Simulation summary

DFT-r2SCAN run on Ag-Cu-Ru compound Ag3CuRu2 (Amm2), -1.5% biaxial strain in the (001) plane finished: magnetic moment per atom = 0.66 μB/atom
DFT-r2SCAN run on Mn-Au-Ag compound MnAu2Ag6 (P-1), +1% uniaxial strain along [100] finished: magnetic moment per atom = 0.49 μB/atom
DFT-HSE06 run on TaTiS2Se2, sheet (remark: doubtful) finished: magnetic moment per atom = 0.17 μB/atom
MS2 run on Mn-Au-Sn compound MnAu2Sn (Fm-3m) finished: magnetic moment per atom = 1.07 μB/atom
DFT (LDA) run on tungsten iron boride W2FeB2 (P4/mbm), +1% uniaxial strain along [001] finished: magnetic moment per atom = 0.29 μB/atom
DFT (LDA) run on Cd2NiO3 (P-3m1), spins parallel finished: magnetic moment per atom = 0.33 μB/atom
DFT-HSE06 run on chromium ruthenium phosphide CrRuP (Pnma), at 7.5 GPa finished: magnetic moment per atom = 0.00 μB/atom
EV93 run on cobalt lithium cadmium silicide Co6Li2CdSi3 (Cmmm), on the lattice of Co6Zn2CdSi3 finished: magnetic moment per atom = 0.07 μB/atom
DFT-PBEsol run on CaMnAsH (P4/nmm), at 15 GPa finished: magnetic moment per atom = 0.39 μB/atom
DFT-PBEsol run on Mn-Sn compound Mn2Sn (P-62m), spins alternating (0001) planes finished: magnetic moment per atom = 0.06 μB/atom; vs measured: Mn2Sn (P63/mmc): saturation moment per atom 0.9 μB
HSE12 run on lanthanum iron oxide LaFeO3 (Imma) finished: magnetic moment per atom = 0.00 μB/atom; vs measured: LaFeO3 (orthorhombic perovskite, Pnma): saturation moment per atom 0.0088 μB (single crystal, in a saturating field, weak ferromagnetic moment of canted antiferromagnet)
DFT-PBEsol run on Sc2Ni9Ga (P4/mmm), -2.4% biaxial strain in the (001) plane finished: magnetic moment per atom = 0.11 μB/atom
OFR2 run on iron silicide Fe2Si (P-3m1), -0.8% uniaxial strain along [0001] finished: magnetic moment per atom = 0.67 μB/atom
SOGGA run on Co4PdNi (Amm2) finished: magnetic moment per atom = 1.29 μB/atom
rSCAN run on Cu2MnSiS3Se (Cm), at 2.5 GPa finished: magnetic moment per atom = 0.62 μB/atom
DFT-PBEsol run on Cr-Nb-Zn compound CrNbZn4 (F-43m) finished: magnetic moment per atom = 0.16 μB/atom
DFT-PBEsol run on Fe-Co-Pd-Ni compound Fe2CoPd3Ni2 (R3m), at 1.5 GPa finished: magnetic moment per atom = 1.19 μB/atom
optB86b-vdW run on ordered MnIn0.5Al0.5 (P4/mmm) (remark: doubtful: the cells may differ in a second way, such as a distortion that only some of them made, so their differences needn't come from the stated change) finished: magnetic moment per atom = 1.21 μB/atom
DFT (LDA) run on Cr-Ni-Al compound CrNi3Al2 (Cmmm), spins 120° spiral finished: magnetic moment per atom = 0.00 μB/atom
r2SCAN+SOC run on CsCl-type CoSi, -1.5% biaxial strain in the (001) plane finished: magnetic moment per atom = 0.43 μB/atom
DFT-HSE06 run on FeAu3C6N6 (P-31m) finished: magnetic moment per atom = 0.06 μB/atom
LDA (VWN) run on Mn-Pd-Li compound MnPd2Li (Fm-3m) finished: magnetic moment per atom = 1.10 μB/atom
DFT-PBEsol run on Co-Ag-Al compound CoAg2Al2 (R3m), spins alternating (11-20) planes finished: magnetic moment per atom = 0.00 μB/atom
r2SCAN+rVV10 run on manganese boride MnB4 (Pnnm), +2.25% uniaxial strain along [100] finished: magnetic moment per atom = 0.13 μB/atom